The Shockley partial with its Burgers vector at 30° to the dislocation line in AlP (aluminum monophosphide) (F-43m) (Burgers vector 1/6⟨112⟩, line along ⟨110⟩, glide plane (111), core structure: glide set, with its core atoms paired along the line, dipole array with cores 19 Å apart) was studied in r²SCAN (remark: not checked against measurements), where its shortest Al–P bond in the Al dislocation core equals 2.32 angstrom, its length of the most extended aluminum–phosphorus bond at the aluminum core equals 2.46 angstrom and its d(Al-Al) at the Al core equals 2.59 angstrom.